First-principles data

Experimentally, Na3Sb (hexagonal, P63/mmc) has a band gap of 1.1 eV (n-type photocathode). According to LDA, Na3Sb (space group No. 25) has a calculated energy gap of 0.00 eV.